Computed values

| Formula | Symmetry | System | Theory | Result |
|---|---|---|---|---|
| TiWN | P3m1 | on the lattice of TiWC | GGA-PBEsol | DOS near E<sub>F</sub> (about ±0.2 eV) 0.435 states/eV per atom; Fermi-surface average of v<sub>F</sub> 5.282 10⁵ m/s; orientationally averaged unscreened plasma frequency 5.420 eV; free-carrier plasma energy in the ab plane 5.276 eV; intraband plasma frequency ω<sub>p</sub> (E ∥ c) 5.697 eV; bulk resistivity × MFP, directional mean 9.818 10⁻¹⁶ Ω m² |
| rock-salt ZrC | Fm-3m | +2.25% shear strain between [110] and [001] | revPBE | DOS near E<sub>F</sub> (about ±0.2 eV) 0.155 states/eV per atom; Fermi-surface average of v<sub>F</sub> 5.441 10⁵ m/s; orientationally averaged unscreened plasma frequency 3.207 eV; bulk resistivity × MFP, directional mean 31.21 10⁻¹⁶ Ω m²; ΔE vs. the undeformed cell 3.199 meV per atom; stress in shear 3.438 GPa |
| trigonal Pd<sub>2</sub>AuInSn | No. 156 | - | r2SCAN meta-GGA | DOS near E<sub>F</sub> (about ±0.2 eV) 0.378 states/eV per atom; orientationally averaged unscreened plasma frequency 6.273 eV; free-carrier plasma energy in the ab plane 6.816 eV; intraband plasma frequency ω<sub>p</sub> (E ∥ c) 5.013 eV; bulk resistivity × MFP, directional mean 11.18 10⁻¹⁶ Ω m²; resistivity–mean free path product in the basal plane 10.13 10⁻¹⁶ Ω m² |
| L12 LuAl<sub>3</sub> | No. 221 | - | DFT-LDA | DOS near E<sub>F</sub> (about ±0.2 eV) 0.306 states/eV per atom; Fermi-surface average of v<sub>F</sub> 7.720 10⁵ m/s |